hexagonal CdTe, +1% strain along the [0001] axis, no transverse cell relaxation by LDA -> elastic strain energy 0.196 meV atom⁻¹, uniaxial stress σ (positive in tension) 0.782 GPa